{"compound": "MgZn3Se4", "space_group": "P-43m", "system": "Sn on Se's site, an ordered alloy", "method": "DD-RSH-CAM", "remark": "this charge state isn't settled", "distance between Sn and its nearest neighbor Zn in the -2 charge state [Å]": 2.50, "displacement of Sn from the lattice site in charge state -2 [Å]": 0.10}